{"compound": "amorphous InGaZnO4 quenched at 3 K/ps", "system": "In atom (bonded to 6 O at 2.09 to 2.28 Å), quenched sample no. 7, free of defects", "method": "HSE06 on r2SCAN geometries", "remark": "such values missed their lab check, which had only other elements; a learned potential made the glass", "C_Q (e²qQ/h) of ¹¹⁵In [MHz]": -179}